Relaxed structures from a DFT study of Ge on La's site next to Ge on La's site in La2O3 (P-3m1)

They can include metastable forms, forms that only their symmetry keeps from distorting, and reference structures, such as a clean host or a free molecule. Many lattices were held, and may come from another functional. Learned potentials proposed many of the starting structures, and made any amorphous part.

A supercell with the defect (2 Ge, 46 La and 72 O atoms, charge -1, net moment 1 μB), relaxed in HSE06:
120
Lattice="0 13.6321 0 11.8057 -6.816 0 0 -6.816 -12.254" pbc="T T T"
O 3.919 -6.846 -12.234
O 1.873 -3.442 -12.235
O 9.562 -3.227 -12.182
O 2.25 3.596 -12.176
O 11.781 -7.249 -12.129
La 7.858 2.29 -10.758
La 11.794 -11.395 -10.679
La 9.898 -8.004 -10.678
La 5.903 -7.928 -10.718
La 3.9 -4.577 -10.741
La 11.799 -4.589 -10.747
La 7.878 -4.489 -10.744
La 1.877 -1.234 -10.697
La 9.814 -1.164 -10.708
La 5.888 -1.135 -10.73
La 3.926 2.328 -10.737
La 2.009 5.652 -10.72
O 1.964 1.108 -10.195
O 5.877 1.123 -10.158
O 7.864 -9.074 -10.104
O 1.952 -5.698 -10.075
O 5.902 -5.654 -10.134
O 9.837 -5.696 -10.133
O 3.957 -2.291 -10.141
O 9.812 1.141 -10.097
O 0.011 4.483 -10.147
O 7.798 -2.239 -10.014
O 3.987 4.56 -10.011
O 11.761 -9.192 -9.909
O 3.884 -4.558 -8.354
O 7.785 2.248 -8.427
O 5.86 -7.923 -8.289
O 11.781 -4.62 -8.287
O 7.905 -4.509 -8.33
O 1.933 -1.184 -8.326
O 9.816 -1.206 -8.298
O 3.957 2.299 -8.282
O 1.994 5.655 -8.301
O 9.869 -7.932 -8.216
O 5.927 -1.08 -8.243
O 0.018 9.042 -8.221
La 5.907 -5.637 -7.663
La 5.896 1.175 -7.669
La 0.006 4.495 -7.657
La 9.804 -5.691 -7.595
La 3.916 -2.287 -7.647
La 7.863 -2.286 -7.636
La 1.958 1.073 -7.641
La 9.8 1.156 -7.625
La 7.882 4.527 -7.609
La 3.943 4.556 -7.631
La 1.962 7.931 -7.598
La 11.759 -9.149 -7.473
O 9.475 3.174 -6.414
O 7.564 -6.571 -6.207
O 2.245 -3.256 -6.173
O 9.842 -3.519 -6.074
O 5.862 -3.421 -6.141
O 3.932 0.017 -6.083
O 0.397 0.097 -6.114
O 1.948 3.384 -6.065
O 6.061 3.451 -6.095
O 0.013 6.39 -6.146
O 8.07 0.156 -5.994
O 3.791 6.912 -6.036
La 7.999 2.385 -4.679
La 7.83 -4.572 -4.621
La 3.847 -4.481 -4.613
La 1.947 -1.194 -4.586
La 5.918 -1.086 -4.602
La 9.937 -1.141 -4.637
La 0.004 2.14 -4.615
La 3.934 2.253 -4.587
La 1.892 5.61 -4.631
La 5.917 5.769 -4.633
Ge 0.116 8.995 -4.424
Ge 9.739 -7.896 -4.215
O 9.698 -5.943 -3.966
O 7.89 -2.257 -4.005
O 5.961 1.194 -3.98
O 3.954 4.545 -3.995
O 8.026 4.829 -3.986
O 11.793 -2.391 -3.914
O 3.977 -2.227 -3.92
O 2.01 1.119 -3.872
O 1.574 8.04 -3.912
O 5.827 8.016 -3.916
O 10.402 1.37 -3.848
O 0.377 10.589 -3.678
O 7.984 2.302 -2.279
O 9.983 5.599 -2.308
O 11.75 -4.656 -2.198
O 7.877 -4.538 -2.162
O 1.924 -1.141 -2.166
O 5.947 -1.085 -2.194
O 9.84 -1.078 -2.245
O 1.968 5.676 -2.208
O 5.901 5.707 -2.219
O 3.841 9.069 -2.211
O 3.956 2.28 -2.14
La 7.892 -2.25 -1.567
La 5.981 1.187 -1.562
La 3.963 4.571 -1.561
La 9.82 -5.738 -1.494
La 11.785 -2.341 -1.504
La 3.951 -2.25 -1.502
La 1.962 1.117 -1.505
La 7.886 4.573 -1.5
La 5.857 7.977 -1.538
La 9.822 1.107 -1.416
La 2.012 7.874 -1.406
La 0.07 11.304 -1.389
O 0.022 8.998 -1.05
O 7.901 0.074 -0.107
O 6.005 3.448 -0.094
O 7.938 6.745 -0.076
O 3.937 6.821 -0.132
O 5.859 -3.385 -0.044
O 9.858 -3.401 -0.031
O 11.75 6.755 -0.011
